First-principles data

With DFT-LDA, we obtain for Ba<sub>2</sub>Rh<sub>2</sub>Si<sub>3</sub>Ge<sub>3</sub> (No. 5) (remark: doubtful: it includes the strain energy of another functional's geometry) an energy of mixing ΔE<sub>mix</sub> (reference states: BaRhGe<sub>3</sub> and BaRhSi<sub>3</sub>, both in space group I4mm) of -4.004 meV/atom.